| Crystal | Theory | Remark | Electron barrier [eV] | Hole barrier [eV] |
|---|---|---|---|---|
| monoclinic Lu2SiO5(20-1) with a hexagonal Ti(10-10) overlayer | r2SCAN+rVV10 with HSE06 band edges | this method failed a lab check: a barrier's change between two metals on one substrate | 1.68 | 4.84 |